Simulation summary

crystal  symmetry  system  functional  remark  principal component of A(¹⁷O) with the smallest absolute value [MHz]  ¹⁷O HFC principal value A_ii (second largest in magnitude) [MHz]  ¹⁷O principal hyperfine coupling constant (largest in magnitude) [MHz]  core spin-polarisation contribution to A_iso(¹⁷O) [MHz]
monoclinic HfO2  P21/c  Zr on Hf's site next to interstitial O, charge +1, spin 1/2, about C1 symmetry, nucleus: O with 1 O at 1.37 Å, 2 Hf at 2.17 to 2.34 Å and 1 Zr at 2.29 Å, 1.37 Å from the atom with the most spin  HSE06  this charge is never the stable one  8.45  14.3  -77.7  21.6